Relaxed structures from a DFT study of interstitial H near the interface of Al2SiO5 on GaN(0001)

They can include metastable forms and reference structures, such as a clean host or a free molecule. Learned potentials proposed many of the starting structures, and made any amorphous part.

A periodic cell (Al30Ga75H5N75O76Si15, charge -1), relaxed in r2SCAN:
276
Lattice="11.4785 0 0 -0.4415 11.47 0 0.5053 -0.5656 23.5528" pbc="T T T"
N 0.516 1.699 0.034
N 8.079 5.585 0.038
N 7.259 8.667 0.044
N 1.019 10.162 0.042
N 3.62 0.906 0.125
N 10.287 7.877 0.081
N 9.414 10.909 0.084
Ga 8.465 0.734 0.517
Ga 5.426 1.441 0.524
Ga 7.618 3.743 0.477
Ga 4.498 4.565 0.511
Ga 3.654 7.565 0.523
Ga 2.298 2.243 0.641
Ga 10.729 3.023 0.639
Ga 1.473 5.296 0.578
Ga 9.904 6.029 0.61
Ga 6.735 6.903 0.614
Ga 5.863 9.884 0.561
Ga 2.836 10.559 0.611
Ga 0.594 8.363 0.663
Ga 8.953 9.128 0.722
Ga -0.296 11.422 0.697
N 8.496 0.705 2.506
N 5.427 1.469 2.5
N 7.609 3.759 2.46
N 4.54 4.511 2.51
N 3.637 7.573 2.532
N 2.313 2.219 2.6
N 10.712 2.997 2.592
N 1.457 5.309 2.561
N 9.843 6.056 2.568
N 6.755 6.835 2.578
N 0.576 8.353 2.6
N 8.966 9.126 2.646
N 5.862 9.893 2.551
N 2.774 10.624 2.582
N -0.321 11.402 2.627
Ga 5.854 3.252 3.144
Ga 4.972 6.301 3.14
Ga 6.739 0.198 3.175
Ga 3.657 0.946 3.177
Ga 0.558 1.723 3.234
Ga 8.928 2.49 3.151
Ga 2.777 4.015 3.167
Ga 11.174 4.785 3.191
Ga 8.063 5.538 3.159
Ga 1.903 7.073 3.213
Ga 10.287 7.836 3.225
Ga 7.175 8.618 3.206
Ga 4.1 9.35 3.178
Ga 1.019 10.135 3.236
Ga 9.379 10.922 3.224
N 6.736 0.197 5.143
N 3.646 0.947 5.15
N 8.935 2.484 5.12
N 5.852 3.25 5.112
N 2.763 4.006 5.141
N 11.159 4.775 5.149
N 8.062 5.533 5.126
N 4.964 6.303 5.115
N 0.553 1.711 5.191
N 1.883 7.077 5.17
N 10.28 7.842 5.178
N 7.173 8.608 5.165
N 4.086 9.363 5.15
N 0.999 10.137 5.19
N 9.382 10.907 5.176
Ga 11.587 -0.072 5.826
Ga 8.498 0.71 5.786
Ga 5.406 1.473 5.764
Ga 2.327 2.226 5.793
Ga 10.699 2.994 5.771
Ga 7.613 3.752 5.759
Ga 4.527 4.526 5.756
Ga 1.448 5.285 5.776
Ga 9.83 6.048 5.763
Ga 6.724 6.81 5.752
Ga 3.659 7.578 5.781
Ga 0.57 8.354 5.816
Ga 8.94 9.115 5.791
Ga 5.842 9.88 5.787
Ga 2.77 10.635 5.808
N 8.505 0.703 7.742
N 5.393 1.477 7.719
N 10.699 2.988 7.731
N 7.61 3.744 7.718
N 4.512 4.522 7.717
N 1.44 5.285 7.73
N 9.834 6.049 7.714
N 6.714 6.804 7.709
N 3.653 7.575 7.734
N 8.938 9.106 7.749
N 5.832 9.882 7.747
N 11.57 -0.084 7.797
N 2.312 2.215 7.77
N 0.576 8.368 7.776
N 2.756 10.63 7.78
Ga 6.725 0.211 8.339
Ga 11.156 4.77 8.344
Ga 8.056 5.542 8.31
Ga 7.16 8.587 8.349
Ga 3.652 0.939 8.397
Ga 0.528 1.71 8.381
Ga 8.941 2.486 8.379
Ga 5.832 3.26 8.358
Ga 2.757 4.016 8.374
Ga 4.953 6.294 8.386
Ga 1.897 7.067 8.375
Ga 10.281 7.833 8.355
Ga 4.072 9.34 8.419
Ga 9.349 10.88 8.424
Ga 0.997 10.15 8.459
N 8.07 5.549 10.243
N 6.716 0.236 10.268
N 8.946 2.499 10.349
N 5.819 3.275 10.308
N 2.736 4.013 10.345
N 11.161 4.761 10.299
N 4.94 6.274 10.345
N 1.898 7.059 10.31
N 10.31 7.819 10.297
N 7.141 8.572 10.289
N 3.651 0.934 10.369
N 0.503 1.7 10.351
N 4.061 9.312 10.382
N 9.296 10.864 10.409
N 0.98 10.182 10.478
Ga 5.419 1.478 10.944
Ga 2.289 2.212 10.866
Ga 7.594 3.797 10.884
Ga 1.425 5.306 10.942
Ga 9.829 6.046 10.853
Ga 6.716 6.786 10.891
Ga 0.587 8.331 10.931
Ga 5.844 9.889 10.877
Ga 11.479 -0.061 11.031
Ga 8.431 0.729 10.99
Ga 10.701 3.013 10.974
Ga 4.498 4.521 11.018
Ga 8.905 9.02 11
Ga 3.638 7.529 11.103
Ga 2.813 10.617 11.104
H 8.989 8.615 12.469
O 5.991 10.329 12.592
O 2.24 2.057 12.734
O 7.555 3.832 12.737
O 9.777 5.667 12.7
O 6.828 6.418 12.681
O 0.996 8.202 12.734
O 5.477 1.816 12.812
O 1.151 5.463 12.838
O 11.061 0.37 12.875
O 8.321 1.106 12.872
O 11.106 3.154 12.886
O 4.155 4.184 12.863
O 3.564 7.08 12.884
O 3.289 10.606 12.88
Al 0.607 1.753 13.495
Al 7.105 2.284 13.523
Al 11.12 4.83 13.497
Al 8.179 5.444 13.515
Al 3.874 2.223 13.551
Al 2.137 6.651 13.76
Al 9.497 0.175 13.878
O 8.135 10.083 13.982
Si 6.45 10.082 14.077
Si 0.562 8.826 14.167
Al 6.342 7.057 14.292
Si 4.273 4.761 14.409
O 10.494 8.906 14.4
O 1.348 10.203 14.447
Si 2.863 10.842 14.401
O 8.122 7.051 14.615
O 5.928 8.664 14.628
O 3.482 0.953 14.733
O 5.527 5.621 14.838
Al 8.851 8.641 14.837
O 8.721 4.507 14.9
O 4.152 3.226 15.033
O 2.883 5.431 15.031
O 1.142 7.522 15.047
O 6.481 -0.266 15.131
O 0.779 1.597 15.146
O 7.048 2.53 15.209
O 11.146 5.25 15.274
O 9.656 0.756 15.455
O 3.558 10.27 15.813
Si 9.723 4.742 16.07
Al 0.1 6.733 16.418
O 8.679 9.26 16.401
Al 3.78 2.216 16.539
Al 1.087 0.934 16.65
Al 5.216 10.974 16.65
Si 6.664 2.423 16.733
Al 2.543 4.837 16.819
O 5.362 1.395 16.863
O 9.978 3.351 16.904
O 1.43 3.471 16.919
O 0.758 10.648 16.911
Al 9.462 1.249 17.041
O 9.676 6.066 17.038
O 2.733 0.995 17.304
O 11.145 8.167 17.289
O 1.483 6.161 17.375
Al 2.652 10.625 17.38
O 3.859 3.823 17.459
O 7.811 1.608 17.619
O 6.394 3.703 17.632
O 3.967 6.696 17.73
O 6.521 10.021 17.68
Al 11.51 3.226 17.828
O 6.742 6.78 17.754
Si 8.138 9.655 17.817
O 11.235 1.369 17.928
Si 0.394 9.407 17.92
O 2.016 9.013 18.109
O 4.204 10.702 18.18
O 9.357 -0.324 18.25
Al 8.422 6.706 18.302
Al 2.455 7.289 18.414
Si 5.365 6.902 18.567
Al 5.098 3.942 18.835
O 8.474 8.428 18.82
O 11.212 4.154 19.245
Al 5.45 10.069 19.247
O 11.234 10.094 19.199
Al 10.76 0.052 19.288
O 8.749 5.342 19.445
O 5.069 8.306 19.389
Al 7.55 1.634 19.505
O 9.078 2.587 19.637
O 5.396 5.578 19.595
O 6.914 0.011 19.728
H 3.775 3.359 19.748
Si 9.688 4.121 19.82
O 2.023 7.001 20.023
O 6.345 2.8 20.114
O 10.811 0.88 20.875
O 1.432 2.638 21.247
O 5.457 10.08 21.168
O 1.768 -0.359 21.267
O 8.009 1.132 21.347
O 9.385 7.372 21.321
O 2.965 9.118 21.337
O 8.071 9.914 21.285
Si 7.317 -0.462 21.421
O 10.11 3.788 21.41
O 2.271 4.798 21.353
O 6.392 7.393 21.386
O 4.343 1.813 21.523
Al 9.537 2.001 21.537
Al 3.197 3.271 21.493
Al 5.465 5.882 21.514
O 0.243 6.053 21.483
Si 2.361 6.416 21.486
O 3.98 6.803 21.521
Al 4.644 8.522 21.527
O 0.265 8.668 21.478
Si 5.673 2.708 21.622
Al 0.489 4.245 21.598
O 4.972 4.182 21.64
Al 0.948 1.05 21.72
Al 7.907 8.206 21.681
Si 1.553 9.626 21.812
Si 10.868 7.361 21.874
H 8.657 5.088 22.575
H 9.903 10.27 22.617
H 4.103 0.421 22.653
N 7.22 -0.372 23.343
N 6.35 2.65 23.285
N 2.313 6.56 23.389
N 9.51 1.939 23.452
N 3.237 3.411 23.54
N 11.716 4.197 23.537
N 5.548 5.767 23.547
N 4.646 8.755 23.513

A periodic cell (Al30Ga75H5N75O76Si15, charge +1), relaxed in HSE06:
276
Lattice="11.4785 0 0 -0.4415 11.47 0 0.5053 -0.5656 23.5528" pbc="T T T"
N 11.198 4.77 -0.002
N 4.978 6.314 0
N 3.599 0.956 0.054
N 0.482 1.694 0.075
N 2.709 3.997 0.116
N 8.089 5.578 0.093
N 10.297 7.871 0.085
N 7.253 8.631 0.066
N 1.007 10.167 0.067
N 9.395 10.899 0.096
Ga 8.474 0.753 0.504
Ga 5.397 1.519 0.511
Ga 7.593 3.759 0.56
Ga 4.524 4.547 0.601
Ga 9.883 6.039 0.642
Ga 6.708 6.852 0.643
Ga 3.642 7.562 0.557
Ga 5.862 9.856 0.582
Ga 2.827 10.588 0.62
Ga 2.255 2.222 0.71
Ga 10.702 3.029 0.667
Ga 1.437 5.338 0.656
Ga 0.6 8.361 0.676
Ga 8.951 9.109 0.742
Ga -0.319 11.411 0.736
N 8.487 0.713 2.491
N 5.413 1.469 2.493
N 7.616 3.763 2.529
N 5.863 9.903 2.547
N 2.307 2.217 2.635
N 10.706 3.004 2.611
N 4.527 4.522 2.571
N 1.442 5.322 2.605
N 9.84 6.064 2.594
N 6.738 6.833 2.6
N 3.63 7.585 2.553
N 0.576 8.358 2.61
N 2.772 10.643 2.579
N 8.963 9.124 2.658
N -0.331 11.404 2.654
Ga 6.732 0.21 3.179
Ga 3.661 0.949 3.211
Ga 8.926 2.49 3.186
Ga 5.851 3.251 3.173
Ga 2.766 4.022 3.209
Ga 11.158 4.791 3.232
Ga 8.06 5.548 3.197
Ga 4.96 6.314 3.185
Ga 7.172 8.616 3.22
Ga 4.096 9.363 3.192
Ga 9.366 10.922 3.238
Ga 0.544 1.724 3.267
Ga 1.899 7.089 3.252
Ga 10.289 7.842 3.25
Ga 1.018 10.139 3.254
N 6.74 0.201 5.144
N 8.941 2.481 5.146
N 5.852 3.249 5.136
N 4.962 6.312 5.146
N 3.65 0.95 5.173
N 0.554 1.714 5.216
N 2.759 4.01 5.171
N 11.159 4.78 5.181
N 8.066 5.544 5.157
N 1.885 7.085 5.198
N 10.285 7.85 5.199
N 7.175 8.614 5.176
N 4.089 9.371 5.159
N 1.005 10.14 5.205
N 9.383 10.909 5.188
Ga 11.59 -0.073 5.843
Ga 8.501 0.707 5.802
Ga 5.414 1.473 5.783
Ga 2.329 2.228 5.817
Ga 10.703 2.997 5.797
Ga 7.617 3.755 5.773
Ga 4.529 4.53 5.774
Ga 1.449 5.295 5.804
Ga 9.834 6.059 5.791
Ga 6.725 6.819 5.774
Ga 3.659 7.588 5.808
Ga 0.572 8.361 5.842
Ga 8.943 9.118 5.81
Ga 5.846 9.886 5.798
Ga 2.773 10.636 5.829
N 5.407 1.473 7.736
N 7.622 3.747 7.731
N 4.521 4.528 7.731
N 9.848 6.061 7.741
N 6.72 6.811 7.727
N 11.584 -0.085 7.818
N 8.519 0.7 7.757
N 2.323 2.218 7.795
N 10.712 2.992 7.755
N 1.451 5.297 7.756
N 3.658 7.581 7.759
N 0.583 8.372 7.801
N 8.949 9.109 7.772
N 5.842 9.885 7.758
N 2.765 10.627 7.802
Ga 8.067 5.549 8.312
Ga 6.742 0.208 8.352
Ga 3.665 0.935 8.401
Ga 0.539 1.709 8.392
Ga 8.95 2.484 8.38
Ga 5.841 3.263 8.352
Ga 2.768 4.026 8.381
Ga 11.168 4.778 8.358
Ga 4.96 6.3 8.398
Ga 1.904 7.078 8.407
Ga 10.294 7.844 8.388
Ga 7.168 8.591 8.363
Ga 4.088 9.341 8.438
Ga 9.365 10.881 8.439
Ga 1.009 10.146 8.481
N 8.088 5.556 10.242
N 6.749 0.235 10.285
N 5.831 3.276 10.303
N 11.182 4.768 10.314
N 10.334 7.832 10.341
N 7.152 8.572 10.302
N 3.67 0.927 10.38
N 0.522 1.699 10.375
N 8.964 2.493 10.351
N 2.753 4.023 10.355
N 4.952 6.274 10.362
N 1.909 7.072 10.351
N 4.087 9.307 10.403
N 9.331 10.865 10.436
N 1.001 10.174 10.514
Ga 2.316 2.219 10.841
Ga 7.611 3.8 10.848
Ga 5.442 1.478 10.915
Ga 9.844 6.051 10.852
Ga 6.731 6.784 10.893
Ga 5.867 9.89 10.9
Ga 11.512 -0.063 11.04
Ga 8.47 0.723 10.997
Ga 10.713 3.022 10.957
Ga 4.518 4.52 11.009
Ga 1.445 5.313 10.959
Ga 0.609 8.332 10.999
Ga 8.911 9.02 11.014
Ga 3.657 7.524 11.131
Ga 2.837 10.608 11.105
H 8.918 8.636 12.498
O 6.033 10.353 12.614
O 2.284 2.097 12.716
O 7.583 3.815 12.695
O 9.797 5.678 12.696
O 6.825 6.371 12.679
O 5.513 1.806 12.794
O 1.032 8.219 12.849
O 11.148 0.375 12.943
O 8.432 1.096 12.905
O 11.131 3.165 12.888
O 4.178 4.14 12.888
O 1.168 5.487 12.862
O 3.554 7.052 12.912
O 3.267 10.501 12.901
Al 0.665 1.805 13.43
Al 7.16 2.264 13.446
Al 3.94 2.284 13.505
Al 11.136 4.844 13.482
Al 8.196 5.42 13.483
Al 2.085 6.736 13.78
Al 9.581 0.15 13.921
Si 6.469 10.068 14.097
O 8.159 10.121 14.061
Al 6.336 6.995 14.285
Si 0.511 8.85 14.265
Si 4.186 4.776 14.412
O 10.433 8.928 14.358
Si 2.867 10.798 14.399
O 1.317 10.246 14.542
O 3.449 0.94 14.634
O 8.12 6.993 14.612
O 5.987 8.622 14.594
O 8.772 4.43 14.823
O 5.485 5.569 14.835
Al 8.806 8.603 14.844
O 0.994 1.701 15.141
O 7.122 2.374 15.123
O 3.866 3.251 15.09
O 2.889 5.541 15.096
O 6.508 -0.315 15.174
O 1.043 7.549 15.164
O 11.214 5.17 15.272
O 10.085 0.653 15.56
O 3.59 10.27 15.803
Al 2.654 2.004 15.937
Si 9.766 4.685 15.987
Al 0.447 0.414 16.279
O 8.6 9.152 16.439
Al 11.526 6.661 16.528
Si 6.547 2.379 16.591
Al 5.655 -0.371 16.673
O 11.385 10.22 16.657
O 5.307 1.383 16.845
O 10.113 3.264 16.755
O 1.828 3.377 16.92
Al 2.796 5.042 16.937
O 9.67 6.031 16.912
O 2.234 0.581 17.011
Al 9.449 1.366 17.061
O 6.366 3.851 17.184
O 1.475 6.091 17.416
Al 2.704 10.571 17.358
O 7.764 1.658 17.54
Al 11.711 3.101 17.636
O 3.894 6.643 17.666
O 6.718 6.772 17.704
O 11.13 7.864 17.744
O 11.219 1.323 17.846
Si 8.123 9.669 17.843
O 6.525 10.139 17.773
Si 0.193 9.332 17.945
O 1.895 9.08 17.958
O 3.837 4.072 18.146
O 9.336 -0.315 18.245
Al 8.44 6.724 18.219
O 4.184 10.777 18.225
H 3.4 3.229 18.286
Al 2.36 7.337 18.393
Si 5.331 6.933 18.504
Al 5.582 4.126 18.688
O 8.418 8.425 18.843
O 11.319 4.07 19.003
O 8.859 5.296 19.248
O 4.992 8.331 19.25
Al 5.436 10.077 19.239
O 11.3 10.2 19.23
Al 10.743 0.11 19.263
Al 7.545 1.746 19.416
O 9.179 2.545 19.438
Si 9.812 4.08 19.614
O 5.433 5.657 19.568
O 6.219 2.845 19.671
O 7.083 0.105 19.992
O 2.093 7.014 20.021
O 10.707 0.914 20.896
O 5.349 10.038 21.094
O 10.211 3.823 21.235
O 1.77 -0.342 21.331
O 1.444 2.603 21.336
O 2.337 4.765 21.324
O 9.405 7.317 21.327
O 7.694 2.021 21.354
O 4.626 2.669 21.43
O 6.35 7.538 21.387
O 2.928 9.054 21.389
O 8.042 9.87 21.351
Al 9.471 2.167 21.534
O 6.697 4.518 21.517
Al 5.67 5.917 21.536
O 0.337 6.072 21.487
Si 2.407 6.403 21.484
O 4.048 6.71 21.512
O 0.239 8.683 21.487
Si 6.756 10.812 21.495
Si 6.262 2.971 21.55
Al 0.5 4.269 21.648
Al 4.61 8.461 21.581
Al 7.941 8.156 21.718
Al 0.851 1.02 21.769
Al 3.07 3.252 21.829
Si 1.529 9.622 21.846
Si 10.89 7.347 21.884
H 4.047 0.386 22.588
H 8.554 5.035 22.627
H 9.911 10.251 22.632
N 7.19 -0.318 23.263
N 9.489 1.964 23.434
N 6.332 2.718 23.434
N 2.326 6.556 23.385
N 4.638 8.77 23.527

A periodic cell (Al30Ga75H5N75O76Si15, charge +1), relaxed in HSE06:
276
Lattice="11.4785 0 0 -0.4415 11.47 0 0.5053 -0.5656 23.5528" pbc="T T T"
N 3.576 0.938 0.047
N 11.188 4.78 0.008
N 0.48 1.668 0.053
N 2.694 3.986 0.123
N 8.07 5.565 0.103
N 10.262 7.864 0.121
N 7.205 8.611 0.071
N 0.965 10.135 0.083
N 9.357 10.884 0.097
Ga 8.443 0.747 0.497
Ga 5.373 1.516 0.51
Ga 10.695 3.014 0.649
Ga 7.578 3.741 0.558
Ga 4.511 4.526 0.599
Ga 3.634 7.543 0.597
Ga 5.815 9.843 0.579
Ga 2.796 10.577 0.634
Ga 2.242 2.215 0.71
Ga 1.431 5.322 0.687
Ga 9.854 6.019 0.671
Ga 6.679 6.824 0.65
Ga 0.574 8.332 0.736
Ga -0.359 11.406 0.748
Ga 8.9 9.104 0.763
N 8.462 0.705 2.48
N 5.391 1.462 2.485
N 7.599 3.752 2.523
N 5.83 9.894 2.535
N 2.29 2.207 2.631
N 10.692 2.994 2.594
N 4.513 4.513 2.566
N 1.428 5.31 2.624
N 9.821 6.054 2.608
N 6.716 6.821 2.6
N 3.618 7.578 2.568
N 0.552 8.348 2.645
N 2.749 10.631 2.576
N 8.932 9.117 2.667
N -0.354 11.397 2.655
Ga 6.709 0.203 3.179
Ga 3.643 0.943 3.216
Ga 8.911 2.482 3.183
Ga 5.836 3.242 3.178
Ga 2.755 4.01 3.22
Ga 11.142 4.777 3.242
Ga 8.038 5.535 3.206
Ga 4.946 6.298 3.204
Ga 7.14 8.606 3.228
Ga 4.074 9.357 3.212
Ga 9.339 10.918 3.246
Ga 0.527 1.72 3.271
Ga 1.884 7.076 3.273
Ga 10.259 7.833 3.272
Ga 0.994 10.137 3.271
N 6.723 0.197 5.137
N 8.928 2.478 5.138
N 5.839 3.244 5.133
N 3.635 0.946 5.168
N 0.541 1.712 5.21
N 2.75 4.003 5.172
N 11.146 4.773 5.18
N 8.049 5.539 5.157
N 4.949 6.305 5.154
N 1.873 7.08 5.208
N 10.266 7.846 5.206
N 7.154 8.61 5.173
N 4.073 9.369 5.164
N 0.99 10.141 5.207
N 9.365 10.908 5.186
Ga 11.573 -0.071 5.848
Ga 8.483 0.708 5.807
Ga 5.398 1.47 5.79
Ga 2.315 2.224 5.825
Ga 10.689 2.991 5.805
Ga 7.603 3.75 5.779
Ga 4.517 4.522 5.789
Ga 1.436 5.285 5.812
Ga 9.819 6.05 5.796
Ga 6.712 6.815 5.787
Ga 3.649 7.584 5.819
Ga 0.557 8.36 5.849
Ga 8.923 9.118 5.814
Ga 5.832 9.885 5.808
Ga 2.758 10.637 5.841
N 5.393 1.477 7.735
N 7.61 3.748 7.73
N 4.513 4.526 7.738
N 9.838 6.055 7.735
N 6.715 6.815 7.733
N 11.573 -0.078 7.808
N 8.502 0.705 7.754
N 2.313 2.219 7.79
N 10.703 2.992 7.751
N 1.444 5.291 7.755
N 3.655 7.582 7.759
N 0.575 8.376 7.796
N 8.936 9.112 7.763
N 5.833 9.887 7.758
N 2.756 10.633 7.8
Ga 8.059 5.548 8.32
Ga 6.724 0.213 8.36
Ga 3.652 0.942 8.417
Ga 0.532 1.714 8.404
Ga 8.943 2.49 8.386
Ga 5.834 3.262 8.37
Ga 2.761 4.02 8.397
Ga 11.159 4.775 8.366
Ga 4.956 6.298 8.408
Ga 1.897 7.076 8.397
Ga 10.28 7.841 8.374
Ga 7.163 8.598 8.375
Ga 4.078 9.347 8.442
Ga 9.355 10.886 8.435
Ga 0.998 10.156 8.483
N 8.086 5.561 10.244
N 6.724 0.242 10.285
N 8.961 2.507 10.347
N 5.832 3.28 10.316
N 11.179 4.771 10.315
N 1.909 7.073 10.328
N 10.321 7.829 10.311
N 7.157 8.585 10.313
N 3.657 0.94 10.383
N 0.519 1.71 10.368
N 2.752 4.021 10.364
N 4.956 6.276 10.364
N 4.082 9.321 10.396
N 9.322 10.877 10.411
N 0.993 10.19 10.496
Ga 5.421 1.485 10.947
Ga 2.304 2.222 10.889
Ga 7.612 3.81 10.866
Ga 9.843 6.055 10.856
Ga 6.735 6.794 10.895
Ga 0.596 8.341 10.947
Ga 5.859 9.899 10.91
Ga 11.498 -0.046 11.049
Ga 8.454 0.731 10.971
Ga 10.714 3.022 10.979
Ga 4.514 4.523 11.029
Ga 1.445 5.318 10.952
Ga 8.925 9.037 11.009
Ga 3.654 7.539 11.108
Ga 2.828 10.622 11.113
H 9.06 8.693 12.497
O 6.039 10.33 12.627
O 7.591 3.847 12.716
O 9.813 5.685 12.702
O 6.882 6.438 12.683
O 8.368 1.098 12.843
O 5.485 1.835 12.813
O 2.265 2.094 12.756
O 0.988 8.216 12.759
O 11.105 0.392 12.905
O 11.133 3.176 12.885
O 4.188 4.177 12.899
O 1.201 5.482 12.853
O 3.591 7.101 12.887
O 3.326 10.574 12.886
Al 7.142 2.279 13.43
Al 0.637 1.792 13.508
Al 11.164 4.851 13.478
Al 8.217 5.45 13.506
Al 3.895 2.268 13.593
Al 2.175 6.678 13.769
Al 9.531 0.204 13.891
O 8.181 10.106 14.027
Si 6.497 10.084 14.109
Si 0.594 8.851 14.188
Al 6.398 7.071 14.284
Si 4.321 4.794 14.416
Si 2.9 10.862 14.39
O 10.543 8.896 14.518
O 1.38 10.233 14.451
O 8.167 7.064 14.625
O 3.49 0.963 14.715
O 5.983 8.667 14.66
O 5.592 5.63 14.829
O 8.768 4.517 14.895
Al 8.876 8.656 14.869
O 7.185 2.4 15.107
O 4.155 3.284 15.118
O 2.976 5.51 15.063
O 1.205 7.567 15.076
O 6.535 -0.276 15.178
O 0.799 1.714 15.179
O 11.218 5.27 15.257
O 9.75 0.755 15.478
O 3.596 10.316 15.834
Si 9.793 4.787 16.028
Al 0.141 6.78 16.406
O 8.669 9.25 16.448
Al 1.107 0.864 16.578
Si 6.732 2.443 16.595
Al 5.669 -0.384 16.652
Al 3.73 2.346 16.666
O 5.377 1.504 16.841
O 10.106 3.392 16.859
O 1.725 3.539 16.918
Al 2.787 4.982 16.88
O 0.826 10.608 16.885
Al 9.524 1.389 17.007
O 9.762 6.14 16.965
O 6.604 3.888 17.238
O 2.73 1.014 17.313
O 1.556 6.217 17.353
O 11.251 8.158 17.431
Al 2.701 10.69 17.372
O 7.828 1.633 17.574
O 4.018 6.607 17.584
Al 11.709 3.265 17.686
O 3.995 3.841 17.713
O 6.793 6.816 17.778
O 6.577 10.115 17.808
O 11.329 1.414 17.88
Si 8.198 9.705 17.866
Si 0.459 9.452 17.974
Al 8.508 6.759 18.243
Al 2.586 7.387 18.247
O 2.104 9.088 18.198
O 4.249 10.809 18.202
O 9.397 -0.273 18.281
Si 5.382 6.88 18.509
Al 5.533 4.045 18.593
O 8.534 8.456 18.85
O 11.358 4.178 19.127
Al 5.442 10.045 19.218
O 11.337 10.243 19.21
Al 10.801 0.174 19.252
O 8.887 5.336 19.281
O 4.912 8.275 19.256
Al 7.57 1.728 19.433
O 9.221 2.564 19.503
O 5.384 5.565 19.527
H 1.378 6.079 19.575
O 6.223 2.817 19.658
Si 9.817 4.119 19.668
O 2.066 6.713 19.815
O 7.019 0.084 20.022
O 10.78 0.914 20.905
O 5.225 9.996 21.081
O 1.896 -0.428 21.349
O 7.706 2.006 21.346
O 1.477 2.603 21.34
O 10.21 3.866 21.293
O 7.93 9.804 21.339
O 4.626 2.8 21.413
O 2.271 4.842 21.408
O 9.338 7.23 21.37
O 6.309 7.479 21.356
Al 9.494 2.17 21.527
Si 6.279 2.98 21.515
O 6.764 4.515 21.505
Al 5.649 5.84 21.513
O 0.398 6.215 21.501
O 4.025 6.636 21.451
O 2.59 8.487 21.451
O 11.48 8.793 21.518
Si 6.667 10.77 21.502
Si 2.365 6.537 21.594
Al 4.614 8.359 21.559
Al 0.94 0.985 21.747
Al 0.501 4.293 21.673
Al 7.887 8.105 21.735
Al 3.06 3.321 21.829
Si 10.806 7.376 21.939
Si 1.403 9.53 21.894
H 4.016 0.369 22.583
H 8.538 5.024 22.638
H 9.891 10.231 22.635
N 7.14 -0.341 23.256
N 9.479 1.95 23.425
N 6.322 2.705 23.415
N 5.457 5.729 23.532
N 2.323 6.546 23.467
N 4.583 8.748 23.482
